Formula  Symmetry  Method  Theoretical Eg (with SOC) [eV]
NiPt3  R-3m  r2SCAN  0.00
TaIrSi  Pnma  HSE06  0.00
Sc2Ir5GeSi2  P4/mbm  r2SCAN  0.00
La2YAu2Zn2Si4  Immm  r2SCAN  0.00
Ba2AuSb3  Fmmm  HSE06  0.00
κ-Hf9Mo4Ni  -  r2SCAN  0.00
BiMnSbO6  P42nm  r²SCAN+U  0.00
Ca4In3Sn  P4/mmm  r2SCAN  0.00
Co2Ni5Ir2  P-1  r2SCAN  0.00
Np6PuO12  P-1  r²SCAN+U  0.00
Ba4RhI4  C2/m  r²SCAN+rVV10  0.00
Fe2Pd3Pt3  Pmmm  r2SCAN  0.00
Y2Pt9Ga  P4/mmm  r2SCAN  0.00
YAu3  Pm-3n  HSE06  0.00
Tl4SrZn3F12  Im-3m  HSE06  5.08
Hf2Ti4In3  C2/m  r2SCAN  0.00